Calculated properties

Task: estimate the harmonic transition-state theory on optB88-vdW//rev-vdW-DF2 result for splitting of CCHCHCO* into co-products CHCHC* and CO* on the (111) face of rhodium (remark: the same calculation in rev-vdW-DF2 missed its lab check on barriers).
Answer: log10 of the forward rate constant in s⁻¹ (200 °C) 4.9, log10 of the forward rate constant in s⁻¹ (300 °C) 6.5, log10 of the forward rate constant in s⁻¹ (400 °C) 7.6 and log10 of the backward rate constant in s⁻¹ (300 °C, per site at unit coverages) 1.5

Task: estimate the harmonic transition-state theory on rev-vdW-DF2 result for the reaction Ru(chd)(CO)3* → Ru(CO)3* + chd* on Ru(0001) (chd: 1,3-cyclohexadiene) (remark: this method missed its lab check on barriers; only an estimate, as no saddle converged).
Answer: log10 of the forward rate constant in s⁻¹ (200 °C) -2.1, log10 of the forward rate constant in s⁻¹ (300 °C) 0.7, log10 of the forward rate constant in s⁻¹ (400 °C) 2.6, log10 of the backward rate constant in s⁻¹ (300 °C, per site at unit coverages) -6.1 and log10 of the reaction probability per collision from the gas (300 °C) 0.0

Task: estimate the harmonic transition-state theory on r2SCAN+rVV10//rev-vdW-DF2 result for the reaction SiH3N(CH3)2* → SiH2N(CH3)2* + H* on Si-terminated C49-TiSi2(021) (axes a < c < b) (remark: the same calculation in rev-vdW-DF2 missed its lab check on barriers; the surface itself rearranges).
Answer: log10 of the forward rate constant in s⁻¹ (200 °C) 12.7, log10 of the forward rate constant in s⁻¹ (300 °C) 12.8, log10 of the forward rate constant in s⁻¹ (400 °C) 12.9, log10 of the backward rate constant in s⁻¹ (300 °C, per site at unit coverages) 8.6 and log10 of the reaction probability per collision from the gas (300 °C) 0.0

Q: What does harmonic transition-state theory on r2SCAN+rVV10//rev-vdW-DF2 give for splitting of MoO(OH)Br$_{2}$* into co-products MoOBr$_{2}$* and OH* on the (321) face of molybdenum (remark: the same calculation in rev-vdW-DF2 missed its lab check on barriers; further bonds break past the saddle)?
A: The log10 of the forward rate constant in s⁻¹ (200 °C) is 10.5, the log10 of the forward rate constant in s⁻¹ (300 °C) is 11.0 and the log10 of the forward rate constant in s⁻¹ (400 °C) is 11.3.

Q: What does harmonic transition-state theory on optB88-vdW//rev-vdW-DF2 give for the elementary step cyclo[CH(O)CH$_{2}$CH$_{2}$CHCHCH]* + O* -> cyclo[CCHCH(O)CH$_{2}$CH$_{2}$CH]* + OH* on the W(110) surface (remark: the same calculation in rev-vdW-DF2 missed its lab check on barriers)?
A: The log10 of the forward rate constant in s⁻¹ (200 °C, per site at unit coverages) is -2.1, the log10 of the forward rate constant in s⁻¹ (300 °C, per site at unit coverages) is 0.6, the log10 of the forward rate constant in s⁻¹ (400 °C, per site at unit coverages) is 2.5 and the log10 of the backward rate constant in s⁻¹ (300 °C, per site at unit coverages) is 6.6.

Task: estimate the harmonic transition-state theory on rev-vdW-DF2 result for the reaction Ir(hfac)* + O* → Ir(CF3C(O)CC(CF3)O)* + OH* on Ir(111) (hfac: hexafluoroacetylacetonate) (remark: this method missed its lab check on barriers; the barrier may be too low, as DFT didn't follow the whole path).
Answer: log10 of the forward rate constant in s⁻¹ (200 °C, per site at unit coverages) -5.8, log10 of the forward rate constant in s⁻¹ (300 °C, per site at unit coverages) -2.6, log10 of the forward rate constant in s⁻¹ (400 °C, per site at unit coverages) -0.4 and log10 of the backward rate constant in s⁻¹ (300 °C, per site at unit coverages) 0.0

Task: estimate the harmonic transition-state theory on rev-vdW-DF2 result for the reaction CH4* → CH3* + H* on Al/Ni-terminated NiAl(110) precovered with 8.5 CH3 per nm² (surface cell area 0.94 nm²) (remark: this method missed its lab check on clean surfaces' barriers; the barrier may be too high, as the path starts above the reactants' lowest state).
Answer: log10 of the forward rate constant in s⁻¹ (200 °C) -13.6, log10 of the forward rate constant in s⁻¹ (300 °C) -9.6, log10 of the forward rate constant in s⁻¹ (400 °C) -6.7, log10 of the backward rate constant in s⁻¹ (300 °C, per site at unit coverages) 6.6 and log10 of the reaction probability per collision from the gas (300 °C, if the layer doesn't block it) -21.3

Task: estimate the harmonic transition-state theory on optB88-vdW//rev-vdW-DF2 result for the reaction Ti(C2H5)Cl3* → Ti(C2H4)Cl3* + H* on Al-terminated Al3Ti(110) (remark: the same calculation in rev-vdW-DF2 missed its lab check on barriers; the program warned about an electronic state; further bonds break past the saddle).
Answer: log10 of the forward rate constant in s⁻¹ (200 °C) 4.4, log10 of the forward rate constant in s⁻¹ (300 °C) 6.0, log10 of the forward rate constant in s⁻¹ (400 °C) 7.1 and log10 of the backward rate constant in s⁻¹ (300 °C, per site at unit coverages) 8.7

Task: estimate the harmonic transition-state theory on r2SCAN+rVV10//rev-vdW-DF2 result for the reaction SiI2* → SiI* + I* on Cu(111) (remark: the same calculation in rev-vdW-DF2 missed its lab check on barriers; no saddle was found on the path).
Answer: log10 of the forward rate constant in s⁻¹ (200 °C) 13.0, log10 of the forward rate constant in s⁻¹ (300 °C) 13.1, log10 of the forward rate constant in s⁻¹ (400 °C) 13.1, log10 of the backward rate constant in s⁻¹ (300 °C, per site at unit coverages) 7.6 and log10 of the reaction probability per collision from the gas (300 °C) 0.0

Q: What does harmonic transition-state theory on optB88-vdW//rev-vdW-DF2 give for the process MoO$_{2}$(NH)Cl(a) → MoO$_{2}$(HCl)N(a) on a β-Mo$_{2}$N(001) slab terminated by Mo/N (remark: the same calculation in rev-vdW-DF2 missed its lab check on barriers; the program warned about an electronic state)?
A: The log10 of the forward rate constant in s⁻¹ (200 °C) is -9.5, the log10 of the forward rate constant in s⁻¹ (300 °C) is -5.3 and the log10 of the forward rate constant in s⁻¹ (400 °C) is -2.4.

Q: What does harmonic transition-state theory on RPBE//rev-vdW-DF2 give for the reaction Al(C2H5)Cl* → Al(C2H5)* + Cl* on Al/Co-terminated CoAl(110)?
A: The log10 of the forward rate constant in s⁻¹ (200 °C) is 10.7, the log10 of the forward rate constant in s⁻¹ (300 °C) is 10.9, the log10 of the forward rate constant in s⁻¹ (400 °C) is 11.1 and the log10 of the backward rate constant in s⁻¹ (300 °C, per site at unit coverages) is 9.6.

Q: What does harmonic transition-state theory on r2SCAN+rVV10//rev-vdW-DF2 give for the reaction CCHCHCHC* → CHCHCHC* + C* on Al/Sc-terminated Al3Sc(111) (remark: the same calculation in rev-vdW-DF2 missed its lab check on barriers)?
A: The log10 of the forward rate constant in s⁻¹ (200 °C) is 0.4, the log10 of the forward rate constant in s⁻¹ (300 °C) is 2.5 and the log10 of the forward rate constant in s⁻¹ (400 °C) is 4.1.

Q: What does harmonic transition-state theory on RPBE//rev-vdW-DF2 give for the reaction SiH2F2* → SiHF2* + H* on Si-terminated IrSi(011) (axes b < a < c) (remark: the path may rise further; only an estimate, as no saddle converged; further bonds break past the saddle; the reactant is unbound in this method, so this means little)?
A: The log10 of the forward rate constant in s⁻¹ (200 °C) is 8.8, the log10 of the forward rate constant in s⁻¹ (300 °C) is 9.3 and the log10 of the forward rate constant in s⁻¹ (400 °C) is 9.7.

Task: estimate the harmonic transition-state theory on RPBE//rev-vdW-DF2 result for the reaction Al(C2H5)3I* → Al(C2H5)2I* + C2H5* on Al-terminated γ-TiAl(110).
Answer: log10 of the forward rate constant in s⁻¹ (200 °C) 7.4, log10 of the forward rate constant in s⁻¹ (300 °C) 8.3, log10 of the forward rate constant in s⁻¹ (400 °C) 9.0 and log10 of the backward rate constant in s⁻¹ (300 °C, per site at unit coverages) 7.0

Task: estimate the harmonic transition-state theory on r2SCAN+rVV10//rev-vdW-DF2 result for the reaction SiBr2I* → SiBrI* + Br* on Si-terminated Mo3Si(110) (remark: the same calculation in rev-vdW-DF2 missed its lab check on barriers).
Answer: log10 of the forward rate constant in s⁻¹ (200 °C) 9.7, log10 of the forward rate constant in s⁻¹ (300 °C) 10.2, log10 of the forward rate constant in s⁻¹ (400 °C) 10.6 and log10 of the backward rate constant in s⁻¹ (300 °C, per site at unit coverages) 10.4

Q: What does harmonic transition-state theory on rev-vdW-DF2 give for the reaction Al(N(CH3)2)(iPr-amd)* → Al(iPr-amd)* + N(CH3)2* on Al-terminated θ-CuAl2(001) (iPr-amd: N,N'-diisopropylacetamidinate) (remark: this method missed its lab check on barriers)?
A: The log10 of the forward rate constant in s⁻¹ (200 °C) is 3.4, the log10 of the forward rate constant in s⁻¹ (300 °C) is 5.3, the log10 of the forward rate constant in s⁻¹ (400 °C) is 6.6 and the log10 of the backward rate constant in s⁻¹ (300 °C, per site at unit coverages) is 9.8.

Q: What does harmonic transition-state theory on r2SCAN+rVV10//rev-vdW-DF2 give for the reaction MoI* + H* → Mo* + HI* on Si-terminated hexagonal MoSi2(10-11) (remark: the same calculation in rev-vdW-DF2 missed its lab check on barriers)?
A: The log10 of the forward rate constant in s⁻¹ (200 °C, per site at unit coverages) is -14.9, the log10 of the forward rate constant in s⁻¹ (300 °C, per site at unit coverages) is -9.7, the log10 of the forward rate constant in s⁻¹ (400 °C, per site at unit coverages) is -6.0 and the log10 of the backward rate constant in s⁻¹ (300 °C, per site at unit coverages) is 13.1.

Task: estimate the harmonic transition-state theory on r2SCAN+rVV10//rev-vdW-DF2 result for the reaction NbHCp2* → NbH(Cp)* + (Cp)* on Si-terminated NbSi2(10-12) (remark: the same calculation in rev-vdW-DF2 missed its lab check on barriers; the barrier may be far too high, as the path may not begin at the reactant's lowest pose; the saddle is mainly another motion than the bond's breaking).
Answer: log10 of the forward rate constant in s⁻¹ (200 °C) 1.1, log10 of the forward rate constant in s⁻¹ (300 °C) 3.2, log10 of the forward rate constant in s⁻¹ (400 °C) 4.7 and log10 of the backward rate constant in s⁻¹ (300 °C, per site at unit coverages) -8.5